Q: What does HSE06 on r2SCAN+rVV10 geometries give for a freestanding (100)-oriented monoclinic ZrO2 (P21/c) thin film with a thickness of 6 cation layers (with 2 H2O taken up on each face per 28 Å² cell) (remark: not checked against measurements; sensitive to the arrangement of H)?
A: The absolute vacuum-level difference between the two surfaces is 0.00 eV and the change in ionization potential relative to the bare film (from the bulk VBM, averaged over both surfaces) is -0.98 eV.

Task: estimate the PBEsol on HSE06 geometries result for an O vacancy (charge 0; 0.6 Å into the amorphous ZrO2 from the interface; nearest its centre are Al at 1.8 Å, Zr at 2.0 Å and Zr at 2.2 Å) in a stack of ZrO2 on Al2O3 (both amorphous) (remark: atoms' shifts narrowly missed their lab check; one small model of the interface).
Answer: defect-induced initial-state Al 2p core-level shift for one atom 1.8 Å from the defect center 0.00 eV, defect-induced initial-state Zr 3d core-level shift for one atom 2.0 Å from the defect center -0.30 eV, defect-induced initial-state Zr 3d core-level shift for one atom 2.2 Å from the defect center -0.27 eV, mean defect-induced chemical shift of the oxygen 1s binding energy (initial state, 2 atoms, lower-valued of 2 environments at 2.5 Å from the defect centre) 0.10 eV, defect-induced initial-state O 1s binding-energy shift averaged over 2 atoms 2.5 Å from the defect center (higher-valued of 2 site types at that distance) 0.24 eV and defect-induced initial-state Zr 3d core-level shift for one atom 2.6 Å from the defect center -0.12 eV

Q: What does r2SCAN give for Mg on Ce's site in ceria (CeO2) (space group Fm-3m) (remark: this charge state isn't settled)?
A: The minimum Mg–O interatomic distance in charge state 0 is 2.04 angstrom, the Mg dopant offset from the lattice site at q = 0 is 0.47 angstrom, the minimum Mg–O interatomic distance in charge state -2 is 2.33 angstrom and the Mg dopant offset from the lattice site at q = -2 is 0.03 angstrom.

Q: What does rev-vdW-DF2 give for the reaction SiF3N(CH3)2* → N(CH3)2* + SiF3* on Si-terminated NbSi2(10-12) (remark: DFT didn't follow the whole path)?
A: The nitrogen-silicon distance in the activated complex (bond being broken) is 1.87 angstrom, the imaginary frequency of the transition state (magnitude, rigid slab) is 68 cm-1, the net QTAIM charge on the adsorbate in the transition state is -0.32 e and the ΔZPE‡ (forward) is -0.02 eV.

Task: estimate the LAK on r2SCAN geometries result for an In atom (neighbours O at 2.14, 2.14, 2.14, 2.16, 2.21 and 2.28 Å; nearest metal Zn at 3.03 Å; 5.08 Å from the defect) at an O vacancy (charge +1; the missing O was bonded to 1 In and 2 Ga; nearest metals Ga at 1.8 Å, In at 2.3 Å, Ga at 3.0 Å, Zn at 3.1 Å and Ga at 3.4 Å) in amorphous In-Ga-Zn oxide (In:Ga:Zn = 1:1:2) (remark: not checked against measurements; a learned potential made the glass; it may ionize in a larger cell; the isotropic part lacks core polarization; this form is never the stable one in HSE06).
Answer: ¹¹⁵In isotropic hyperfine coupling constant 98.0 MHz, smallest-magnitude principal value of the ¹¹⁵In hyperfine tensor 97.0 MHz, intermediate-magnitude principal value of the ¹¹⁵In hyperfine tensor 97.0 MHz and strongest principal hyperfine coupling to the indium-115 nucleus 102 MHz

Q: What does r2SCAN give for an O atom (neighbours Ga at 1.83 Å (which has 5 O), Zn at 1.90 Å (4 O), Zn at 1.94 Å (4 O); 3.6 Å from the defect) at an O vacancy holding one H (charge +1; as H on metal; the missing O was bonded to 2 In and 2 Ga; nearest metals Ga at 1.9 Å, In at 2.2 Å, Ga at 2.6 Å, In at 2.8 Å and In at 3.5 Å) in a-InGaZnO4 cooled at a rate of 270 × 10¹² K/s (remark: not checked against measurements; a learned potential made the glass; without the cell's charged background, about 0.2 eV higher per unit of positive charge; with the core hole its sign may differ)?
A: The O 1s binding energy shift without final-state effects, relative to the O average in the defect-free film is -0.80 eV and the ΔEB(O 1s, initial state) with respect to the same site in the defect-free cell is -0.75 eV.

Q: What does LAK on r2SCAN geometries give for an O atom (bonded to 1 Ga and 3 Zn at 1.87 to 2.11 Å) in a-GaZnO (Ga:Zn = 1:1) (defect-free, quenched sample 2) (remark: such values missed their lab check; a learned potential made the glass; the sign means little, as η is near 1)?
A: The nuclear quadrupole coupling constant C_Q of ¹⁷O is 3.60 MHz.

Task: estimate the r2SCAN result for N incorporated on the O sublattice paired with F incorporated on the O sublattice in hafnium oxide (space group Pca2_1, orthorhombic) (in its lowest form at each charge) (remark: its two charges lie on unlike sites or axes; not checked against measurements).
Answer: E(+/0) - E_VBM 1.04 eV, pressure coefficient of the energy separation from the VBM up to the (+1/0) level -1 meV/GPa and ∂(E_CBM − ε(+1/0))/∂P 12 meV/GPa

Q: What does RPBE//r2SCAN+rVV10 give for the etch step (*Si)2SiCl2 + Cl(g) → (*Si)SiCl3 + *Si• (Cl• breaking the Si-Si back bond; once the site has reacted with 1 Cl2) on Si(100)-(2×1):Cl with one Cl on each dimer atom (1.18 nm² cell) (remark: not checked against measurements; includes the strain of a crowded layer; without the halogen atom's spin-orbit coupling)?
A: The reactant adsorption energy before reaction (negative means binding) is -0.31 eV.

Q: What does r2SCAN + SOC + Boltzmann transport with a constant mean free path give for L12 VRh3 (r2SCAN structure) (remark: the same calculation in r2SCAN missed its lab check)?
A: The apparent carrier conc. n_Hall at 295 K (from magnitude of avg. RH) is 9.02 ×10²² cm⁻³ and the ratio of Hall mobility to mean free path (in nm) at 295 K is 0.739 cm²/(V s).

Q: What does RPBE//rev-vdW-DF2 give for dissociation of adsorbed cyclo[C(CH2CH3)CH2CH2CHCHCH] into cyclo[C(CH2CH3)CH2CHCHCHCH]* and H* on Ru(10-15) (remark: not checked against measurements)?
A: The ΔEr (each adsorbed species calculated separately) is -0.21 eV.

Task: estimate the PBE0-D3(BJ)//ωB97X-D3(BJ) result for electron-impact ion-pair formation from gas-phase GaFI giving GaF⁺ and I⁻ (remark: not checked against measurements).
Answer: thermochemical threshold Eth(0 K) 8.41 eV

Q: What does r2SCAN on r2SCAN+rVV10 geometries give for Si substituting for Al at the 180° domain wall on (10-10) in wurtzite AlN (the zigzag inversion boundary IDB*, at +4% biaxial strain across the polar axis, charge +1, one defect per 94 Å² of wall, wall moving held flat) (remark: not checked against measurements)?
A: The activation energy for motion of an equal area of pristine domain wall is 2.039 eV.

Task: estimate the HSE06 on r2SCAN geometries result for an H atom (of a hydroxyl; nearest O at 0.993 and 1.77 Å; its O has Zn at 2.01 Å (which has 4 O), In at 2.29 Å (6 O), In at 2.40 Å (5 O)) at interstitial H (charge +1; as a hydroxyl; nearest metals Zn at 2.3 Å, Zn at 2.3 Å, In at 2.6 Å, Ga at 2.8 Å and In at 3.0 Å) in amorphous In-Ga-Zn oxide (In:Ga:Zn = 2:1:1) (remark: such values missed their lab check, which had only other elements; a learned potential made the glass).
Answer: C_Q (e²qQ/h) of ²H 0.215 MHz and asymmetry parameter η of the electric field gradient tensor 0.03

Q: What does PBEsol give for Cl on the Sc site at the coincidence interface between Al3Sc(111) and Ta-terminated TaN(0001) in the WC structure (one solute atom per 0.87 nm², matched at 1:4 surface cells, rotated by 0°, TaN strained by -1.6% and -1.6%) (remark: the same calculation in r2SCAN missed its lab check; an idealized interface, with no sites tried inside the TaN; the conductor would break within itself first)?
A: The Rice-Wang change in work of separation per solute atom, solute on the TaN fracture surface (negative if embrittling) is -2.64 eV.

Q: What does a collision-limit estimate on PBE0-D3(BJ) give for the gas-phase reaction ZrI(NMe2)3 → ZrI(NMe2)2 + NMe2 (remark: not checked against measurements)?
A: The log10 k∞ (s⁻¹), upper bound, 200 °C is -20.2, the log10 k∞ (s⁻¹), upper bound, 300 °C is -13.1 and the log10 k∞ (s⁻¹), upper bound, 400 °C is -8.2.

Task: estimate the rev-vdW-DF2 result for the band of the O-H stretch of hydrogen-bonded OH bonded to two Al (one mode per cell) at the reacting site before the step O-H* + SiMe3(NMe2) → O-SiMe3* + HNMe2 on hydroxyl-terminated α-Al2O3(0001) (15.3 μ-OH/nm²) (1.4 nm² cell) (remark: not checked against measurements).
Answer: IR intensity per cell with the field normal to the surface 0.2 km/mol

Q: What does r2SCAN+rVV10 give for individual Li atom on a free-standing 1H-MoTe2 monolayer in which O occupies one Te site of the upper Te plane (remark: not checked against measurements)?
A: The crossing barrier from the upper face to the lower face, with the landed adatom as initial state is 2.78 eV and the penetration barrier from below, relative to the landing site is 2.13 eV.

Q: What does DD-RSH-CAM give for Mo at an interstitial site in hafnon (hafnium silicate)?
A: The minimum Mo–O interatomic distance in charge state +6 is 1.70 angstrom, the minimum Mo–O interatomic distance in charge state +5 is 1.71 angstrom, the minimum Mo–O interatomic distance in charge state +3 is 2.00 angstrom, the minimum Mo–O interatomic distance in charge state +2 is 2.07 angstrom, the minimum Mo–O interatomic distance in charge state +1 is 2.13 angstrom and the minimum Mo–O interatomic distance in charge state 0 is 2.16 angstrom.

Q: What does optB88-vdW//r2SCAN+rVV10 give for the reaction O-H* + Hf(NMe2)4 → O-Hf(NMe2)3* + HNMe2 (Hf(NMe2)4 = tetrakis(dimethylamido)hafnium) at a full inhibitor layer of acetylacetone (enol) (bound by Hacac + OH* → C5H7O2* + H2O; 2.8 per nm²) on wurtzite CoO(0001) with 5.7 bridging OH per nm² (a model of native cobalt oxide) (1.40 nm² cell) (remark: not checked against measurements; from a constrained structure, not a true saddle; the true top may be higher; this method nearly closes the oxide's gap)?
A: The energy of the transition state with respect to the separated reactants is 0.56 eV and the surface reaction barrier starting from the adsorbed state is 1.49 eV.

Q: What does harmonic transition-state theory on rev-vdW-DF2 give for the reaction AlBr* → Al* + Br* on Al/Sc-terminated Al3Sc(111) (remark: this method missed its lab check on barriers)?
A: The log10 of the forward rate constant in s⁻¹ at 200 °C is 11.1, the log10 of the forward rate constant in s⁻¹ at 300 °C is 11.4, the log10 of the forward rate constant in s⁻¹ at 400 °C is 11.5, the log10 of the site-normalized backward rate constant in s⁻¹ at unit coverages, 300 °C is 9.9 and the reactive sticking coefficient at 300 °C (log10) is 0.0.

Q: What does PW6B95-D3(BJ)//ωB97X-D3(BJ) give for the gas-phase protolysis RuOF4 + N2H4 → RuO(NH2NH)F3 + HF (remark: the same calculation in ωB97M-V missed its lab check on transition metals' reaction enthalpies)?
A: The ΔHr(T = 298 K) is -142.3 kJ/mol.

Q: What does PBEsol ΔSCF on r2SCAN geometries give for Sr incorporated on the Hf sublattice in HZO (space group Pc, monoclinic) (polar orthorhombic phase, Hf and Zr in alternate (001) planes, charge -2, atom: O with 1 Zr at 1.99 Å, 1 Hf at 2.01 Å and 1 Sr at 2.26 Å, 2.3 Å from the defect) (remark: such values missed their lab check)?
A: The O 1s core-level shift relative to the same site in the perfect crystal is -0.74 eV and the O 1s core-level shift with respect to the site-averaged pristine bulk value is -0.96 eV.

Task: estimate the r2SCAN+rVV10 result for SiMe2(NMe2)2 adsorbed on Si0.5Ge0.5(100)-(2×1), with one Cl on each dimer atom (coverage 0.82 per nm², intact) (remark: not checked against measurements; the gap nearly closes, so it's sensitive to the cell and method; one random arrangement of the alloy).
Answer: adsorption energy (negative if bound) -0.48 eV

Task: estimate the ωB97M-V/SMD//B3LYP-D4 result for the SiON wet-etch step in which HF2⁻ cleaves the Si-O bond of the model cluster SiF3-OSi(NH2)3 in water (3 further explicit waters, etchant at 1 mol/L, an alternative to the lowest path found, associative path) (remark: this method missed its lab check; rough, as a constrained structure stands in for a saddle).
Answer: Gibbs free energy barrier at 25 °C (largest rise from the reactants or any preceding minimum) 64.3 kJ/mol

Q: What does r2SCAN give for an O atom (bonded to 1 Ga and 3 Zn at 1.84 to 2.35 Å) in In-Ga-Zn oxide (amorphous, 1:3:6 metal atomic ratio) (defect-free, quenched sample 2) (remark: such values missed their lab check; a learned potential made the glass; the sign means little, as η is near 1)?
A: The nuclear quadrupole coupling constant C_Q of ¹⁷O is -2.57 MHz and the asymmetry parameter η of the electric field gradient tensor is 0.90.

Task: estimate the rev-vdW-DF2 result for N diffusing outward at the W(110) surface (1.8 N atoms/nm², from its most stable site 2.15 to 4.3 Å deep to that up to 2.15 Å deep).
Answer: overall ΔE‡ (no ZPE correction) 1.06 eV, ZPE correction to the activation energy -0.02 eV and preexponential factor A at 300 °C 6.2e+12 s⁻¹

Q: What does HSE06 give for F on O's site next to a vacancy of O in alpha-quartz SiO2 (space group P3221) (in its lowest form at each charge) (remark: not checked against measurements)?
A: The Ω_rel at q = 0 is -2.1 Å³.

Q: What does HSE06 give for an O atom (bonded to 1 C at 1.47 Å and 1 Si at 1.65 Å with an angle of 117°; 0.6 Å into the amorphous SiO2 from the interface) in a stack of SiO2 on 4H-SiC(11-20) (remark: one small model of the interface)?
A: The ground-state IAO charge of O is -0.65 e.

Q: What does HSE06 give for W on Si's site in 4H-SiC (space group P63mc) (4H polytype, charge 0, spin 1, on the quasi-cubic site of Si, about C3v symmetry, nucleus: Si with 4 C at 1.87 to 1.89 Å, 3.2 Å from the atom with the most spin, mean of 3 alike)?
A: The net spin within the atom's Voronoi cell is 0.022 electrons, the spin-up minus spin-down s occupation in the atom's PAW sphere is 0.006 electrons, the integrated p spin density inside the atomic PAW sphere is 0.009 electrons and the d-orbital spin population in the atom's PAW sphere is 0.001 electrons.

Q: What does RPBE-D3//r2SCAN+rVV10 give for AlCl3 adsorbed on GaN(0001), with H on three in four of the top Ga atoms (coverage 0.95 per nm², intact) (remark: not checked against measurements; partly dissociated, with a bond stretched by over 18%; the slab has an unscreened polarization field; counts from the monomer, though the vapour can be largely dimers; a bond of the surface opens)?
A: The adsorption energy (negative if bound) is -1.97 eV.

Task: estimate the transition-state theory on r2SCAN+rVV10 result for bis(ethylcyclopentadienyl)ruthenium adsorbed on TiN(111) with θ(O) = 1 at the next N sites and θ(H) = 1/3 on top of the O (0.93 nm² cell, gas at 10 Pa) (remark: not checked against measurements; crowded by its periodic images).
Answer: log10 θeq of the intact molecule at 250 °C, neglecting reactions -2.1